When Ni3Cu3In2 (Pmm2) is calculated with PET-OMat-S (machine-learned potential), the lowest optical phonon at the zone centre (negative if imaginary) is 94.17 cm⁻¹.
When Nb3V3Sn2 (R32) is calculated with LDA, the lowest optical phonon at the zone centre (negative if imaginary) is 97.03 cm⁻¹.
We ran GGA-PBE on SnSi4Ge5 (I-4m2) and found that its lowest optical phonon at the zone centre (negative if imaginary) is 53.05 cm⁻¹.
When ScCuSTe (Pmm2) (-3% uniaxial strain along [001], other dimensions held) is calculated with r²SCAN, the lowest optical phonon at the zone centre (negative if imaginary) is 75.48 cm⁻¹.
When Se3MoO12 (P4mm) is calculated with PET-MAD-S 1.6 (machine-learned potential), the lowest optical phonon at the zone centre (negative if imaginary) is -276.6 cm⁻¹.
When Ba2PbTiO6 (Fm-3m) is calculated with GGA-PBE (remark: doubtful), the lowest optical phonon at the zone centre (negative if imaginary) is -36.78 cm⁻¹.
We ran CHGNet 0.3.0 (machine-learned potential) on InGaAsSb (P3m1) (applied [0001]–[1-100] shear of +4.5%) and found that its lowest optical phonon at the zone centre (negative if imaginary) is 25.39 cm⁻¹.
We ran PET-OMAD-S (machine-learned potential) on InSbPAs (Pmm2) and found that its lowest optical phonon at the zone centre (negative if imaginary) is -128.7 cm⁻¹.
When TiPtSi (Pnma) (-4.5% biaxial strain parallel to (001)) is calculated with PET-MAD-S 1.6 (machine-learned potential), the lowest optical phonon at the zone centre (negative if imaginary) is 83.04 cm⁻¹.
When FeCoNi2 (Fm-3m) is calculated with MACE-MPA-0 (machine-learned potential), the lowest optical phonon at the zone centre (negative if imaginary) is 157.4 cm⁻¹.
We ran MACE-MPA-0 (machine-learned potential) on InB4N5 (R3m) (remark: doubtful: it relaxed to a cell whose proportions differ from the given one's by over 8%) and found that its lowest optical phonon at the zone centre (negative if imaginary) is 99.19 cm⁻¹.
We ran GGA-PBE on InScN2 (P-4m2) and found that its lowest optical phonon at the zone centre (negative if imaginary) is 160.8 cm⁻¹.
When TaW (Cmmm) (-3.6% biaxial (100) strain at constant perpendicular cell length) is calculated with CHGNet 0.3.0 (machine-learned potential), the lowest optical phonon at the zone centre (negative if imaginary) is 68.08 cm⁻¹.
We ran SevenNet-l3i5 (machine-learned potential) on TiNbO4 (Imm2) and found that its lowest optical phonon at the zone centre (negative if imaginary) is 89.29 cm⁻¹.
We ran PET-OMat-S (machine-learned potential) on Na2H2NCl (Pm) and found that its lowest optical phonon at the zone centre (negative if imaginary) is -2478 cm⁻¹.
When RhCoCu4Al6 (P2/m) is calculated with SevenNet-l3i5 (machine-learned potential), the lowest optical phonon at the zone centre (negative if imaginary) is -58.21 cm⁻¹.
We ran PET-OMat-S+D3(BJ) (machine-learned potential) on MgBe2Zn3Se6 (P31m) and found that its lowest optical phonon at the zone centre (negative if imaginary) is 61.74 cm⁻¹.
We ran MEAM (force field) on Pt2Al3 (P-3m1) (-0.8% biaxial strain parallel to (0001)) and found that its lowest optical phonon at the zone centre (negative if imaginary) is 141.7 cm⁻¹.
We ran PET-OMat-S (machine-learned potential) on In2PAs (P-4m2) (-1% biaxial strain in the (100) plane) and found that its lowest optical phonon at the zone centre (negative if imaginary) is 58.28 cm⁻¹.
We ran GFN1-xTB (tight binding) on PbSi5C2Ge4 (Pm) and found that its lowest optical phonon at the zone centre (negative if imaginary) is 40.74 cm⁻¹.
We ran PET-OMat-S (machine-learned potential) on KBiGe2P4 (I-4) and found that its lowest optical phonon at the zone centre (negative if imaginary) is -39.84 cm⁻¹.
We ran GFN1-xTB (tight binding) on Ga5P3As2 (R3m) and found that its lowest optical phonon at the zone centre (negative if imaginary) is 41.35 cm⁻¹.
When TiRu2In (P4/mmm) is calculated with PET-MAD-S 1.6 (machine-learned potential), the lowest optical phonon at the zone centre (negative if imaginary) is 120.8 cm⁻¹.
We ran MACE-MPA-0 (machine-learned potential) on NiCoPd (I4mm) and found that its lowest optical phonon at the zone centre (negative if imaginary) is 127.8 cm⁻¹.